DFT results

reaction cyclo[C(C(C)2)CHCHC(CH2)CHCH]* → cyclo[C(CC)CHCHC(CH2)CHCH]* + C* on Ru(0001) by r2SCAN+rVV10//rev-vdW-DF2 (remark: not checked against measurements) => ΔE$_{rxn}$ (species adsorbed separately) -0.12 eV